Task: estimate the PET-OMat-S (machine-learned potential) result for a neutral Ru-on-Ta antisite in Ta-Ru-Co compound TaRuCo2 (space group P4/mmm) (32 atoms per supercell, pure elements as reference).
Answer: defect formation enthalpy ΔH_f 1.79 eV

Q: What does PBE give for a neutral Os-site vacancy in B20 OsSi (Si-rich case, periodic cell with 32 atoms)?
A: The defect formation enthalpy ΔH_f is 0.01 eV.

Q: What does PBEsol give for a neutral Bi-on-Se antisite (next to 3 Bi) in a sheet of BiSbSe3 (+1.5% in-plane biaxial strain, 35-atom supercell, referenced to the pure elements)?
A: The defect formation enthalpy ΔH_f is 1.46 eV.

Task: estimate the rev-vdW-DF2 result for a neutral Al-on-Ru antisite in Ru-Cu-Al compound RuCuAl4 (space group R-3m) (24 atoms per supercell, pure elements as reference) (remark: doubtful: it includes the strain energy of another functional's geometry).
Answer: defect formation enthalpy ΔH_f 1.43 eV